Computed values

Task: estimate the DFT (r2SCAN) result for Zn14GaAl [P4/mmm].
Answer: unscreened Drude plasma frequency ħω_p 10.60 eV, lowest plasmon energy 12.56 eV, −ε′/ε″ (633 nm) 7.9, solar absorptance of an opaque sample 8 %, light transmittance τ$_v$ of a 10 nm layer 25 % and spectral width of the hyperbolic regime 0.00 eV

Q: What does DFT (r2SCAN) give for V2RhIr5 [Amm2]?
A: The C$_{abs}$/V of a small sphere in water (400–700 nm) is 5.3 μm²/μm³ and the C$_{abs}$/V of a small sphere in water (700–1350 nm) is 2.2 μm²/μm³.

Task: estimate the r2SCAN+U result for BaFeRuO6 [P312].
Answer: oxygen 2p occupation number per atom 4.9 and E$_F$-referenced center of mass of the occupied O 2p partial DOS -3.06 eV

Q: What does DFT (r2SCAN) give for Rb$_2$KPb$_2$F$_7$ [C2/m]?
A: The shortest Pb–F bond length is 2.30 Å, the shortest Rb–F bond length is 2.70 Å and the shortest K–F bond length is 2.81 Å.